Simulation summary

Task: estimate the rev-vdW-DF2 result for the reaction 1/4 [Al(CH3)2Cl]2(g) + 1/4 [CuCl]4(g) → Cu(s) + 1/2 AlCl3(g) + CH3(g) (remark: this method missed its lab check, putting depositions too far uphill).
Answer: reaction energy without zero-point or thermal corrections 1.07 eV, reaction Gibbs energy at 200 °C with all gaseous species at partial pressures of 1 bar 0.34 eV, reaction Gibbs energy at 300 °C with all gaseous species at partial pressures of 1 bar 0.22 eV and reaction Gibbs energy at 400 °C with all gaseous species at partial pressures of 1 bar 0.09 eV